{"formula": "C14H8N2O4", "sg": "#7", "xc": "r2SCAN+rVV10", "volume [Å³/atom]": 10}
{"formula": "Bi4Sn3Ba2", "sg": "#2", "xc": "r2SCAN+rVV10", "shear modulus [GPa]": 10.6, "Young's modulus [GPa]": 29.0, "Poisson ratio": 0.36, "density [g/cm³]": 7.66, "hydrostatic bulk modulus [GPa]": 34.0, "universal anisotropy index": 8.5}
{"formula": "RbLiTeO4", "sg": "I-4", "xc": "r²SCAN", "volume [Å³/atom]": 18}
{"formula": "La5Mo2O12", "sg": "P1", "xc": "r2SCAN+U", "elastic constant (C45) [GPa]": 0.1, "elastic constant (C46) [GPa]": 1.3, "elastic constant (C56) [GPa]": 4.7}